Calculated properties

At the r2SCAN+rVV10 level, ZnHfN2 (P3m1) shows an incompressibility of 204 GPa.
At the r2SCAN level, CuPt2O3 (Cccm) shows a magnetic moment of 0.00 μ_B/atom.
According to r2SCAN, NaHoCd2O4 (Cmmm) has a cell volume per atom of 13.2 Å3/atom.
According to r2SCAN+rVV10, Cs3Sc4Se8 (R-3m) has a shear modulus of 20 GPa and a Young's modulus of elasticity of 52 GPa.
According to r2SCAN, Na2RuO3 (C2/c) has a formation energy from the elements of -1.55 eV atom⁻¹.
At the r2SCAN+rVV10 level, the neutral V_Ag defect in Rb13Ag2P5 (P-3m1) (Ag-rich limit) shows a formation enthalpy of 1.43 eV.
At the r2SCAN+rVV10 level, K2Sn3O7 (P-1) shows an incompressibility of 72 GPa.
At the r2SCAN level, LaBiO2Se (I4_1/amd) shows a calculated E_g^dir of 2.25 eV.
According to HSE06, Ba2CaTi3O9 (P3m1) has a calculated E_gap of 3.94 eV.
According to r2SCAN, a (10-1)-oriented Mo9Zn7Al20 surface (C2/m) has a γ_surf of 1.78 J/m2.
According to r2SCAN+rVV10, the (013) surface plane of (CO2)2(SO3) (C2) has a γ_surf of 0.11 J/m2.
According to PBEsol, a (15-1)-oriented WSi2 surface (C2/m) has a workfunction of 4.98 eV. In experiments on WSi2 (I4/mmm), the work function is 4.7 eV (300 K).
According to r2SCAN+rVV10, PbF3 (Cmme) has a cell volume per atom of 14.2 Å3/atom.
At the HSE06 level, CaYAlTiO6 (P-1) shows a calculated E_gap of 4.97 eV.
At the HSE06 level, Li2Ag4Be3Ge3S12 (Pc) shows a formation energy from the elements of -0.70 eV atom⁻¹.
According to r2SCAN, La3Nb2N6 (I4/mmm) (spin-unpolarized) has a shear modulus of 82.7 GPa and a Young's modulus of elasticity of 213 GPa.